Calculated properties

Crystal & Symmetry & Case & Functional & Minimum La–As interatomic distance in charge state 0 [Å] & La off-site displacement, q = 0 [Å] \\
\hline
AlGa7As8 & F-43m & La incorporated on the Al sublattice (La_Al), atomically ordered alloy & r²SCAN & 2.76 & 1.12 \\